First-principles data

compound & space group & case & functional & remark & result \\
\hline
tetragonal CuSc3Mg2 & P4/mmm & - & MS-PBEl & doubtful: it includes the strain energy of another functional's geometry & energy of formation -0.11 eV per atom \\
trigonal Ga2PAs & P3m1 & - & PET-OMat-S (machine-learned potential) & - & volume 22.3 Å³ per atom \\
monoclinic MnCaTe2O8 & C2/m & - & HSE & doubtful: the cells may differ in a second way, such as a distortion that only some of them made, so their differences needn't come from the stated change; without LO-TO splitting & top optical phonon 846 cm⁻¹ \\
rhombohedral GaIn4P3Sb2 & R3m & - & BLYP+D3 & - & volume 29.9 Å³ per atom \\
rhombohedral Zn4CdSe4Te & R3m & -0.8% biaxial strain in the (11-20) plane & SevenNet-l3i5 (machine-learned potential) & - & energy relative to the unstrained cell 0.905 meV/atom; mean in-plane stress, positive in tension -0.702 GPa \\
Ni3Cu2Ge & Cmmm & - & r²SCAN & - & bulk modulus 193 GPa \\
VTa & P4/nmm & - & r²SCAN & - & resistivity times mean free path, ρλ (in the basal plane) 4.342 10⁻¹⁶ Ω m²; resistivity times mean free path, ρλ (along c) 5.452 10⁻¹⁶ Ω m² \\
L21 GaCo2Ta & - & -3.6% biaxial strain in the (001) plane & HSE & - & lowest optical phonon at the zone centre (negative if imaginary) 167.6 cm⁻¹ \\